Computed values

HfPd8 (I4/mmm, No. 139), under uniaxial strain of +3% in the [001] direction by WC => electronic DOS in a window of about ±0.2 eV centered on the Fermi energy 0.972 states/eV per atom
ullmannite-type IrBiS, under uniaxial strain of -1.2% in the [001] direction by GGA-PBEsol => atomic volume 19.1 Å^3/atom